{"formula": "MoO2Cl2 adsorbed on zinc-blende ZnS(110), with one H2S for each top Zn, a third of them split into SH and H", "case": "coverage 0.82 per nm², intact", "xc": "r2SCAN+rVV10", "shortest bond from adsorbate Mo to surface S [Å]": 2.66, "shortest hydrogen bond (S-H···O, from the surface's H to the acceptor) [Å]": 1.87, "largest change in Mo-Cl bond length on adsorption [Å]": 0.093, "largest change in Mo-O bond length on adsorption [Å]": 0.034}